| formula | space group | case | functional | calculated smallest direct gap [eV] |
|---|---|---|---|---|
| Pb3ZrTi2O9 | Pmm2 | +2% biaxial strain in the (001) plane, other dimensions held | HSEsol | 3.558 |
| HfSiO4 | Cmmm | +2.4% biaxial strain in the (100) plane | GW (G₀W₀@PBE) | 3.720 |